First-principles data

formula  symmetry  case  method  remark  result
GaIn6AsP2Sb4  #8  -  PET-MAD-S 1.6 (machine-learned potential)  -  energy of formation -0.3 eV/atom
C2H4S2  Pna21  at 1.5 GPa  rVV10  -  volume 12 Å³/atom
Re2TaS3Se3  #8  -  r²SCAN+D3(BJ)  doubtful: it includes the strain energy of another functional's geometry  energy of formation -0.7 eV/atom
OsBa2N2  #139  -  r2SCAN  -  volume 23 Å³/atom